First-principles data

With r2SCAN meta-GGA, we obtain for Ta7Li2Se12 (P-31m, trigonal) a volume per atom of 20.0 Å^3/atom.